Crystal	Symmetry	System	Theory	Remark	a_iso(⁶⁷Zn) [MHz]	Zn-67 anisotropic HFCC A_dip (A∥ = A_iso + 2A_dip) [MHz]
rutile SnO2	P42/mnm	Zn on Sn's site next to Zn on Sn's site, charge -3, spin 1/2, about Cs symmetry, nucleus: Zn with 6 O at 2.01 to 2.15 Å, part of the defect, 2.15 Å from the atom with the most spin	DD-PBE0 on HSE06 geometries	the isotropic part lacks core polarization	-8.39	-0.44
B4 zinc oxide	-	nearest-neighbor Li_Zn–Li_Zn pair, charge -1, spin 1/2, about C1 symmetry, nucleus: Zn with 4 O at 1.93 to 1.99 Å, 3.55 Å from the atom with the most spin	r2SCAN on HSE06 geometries	the isotropic part lacks core polarization	-3.93	-0.45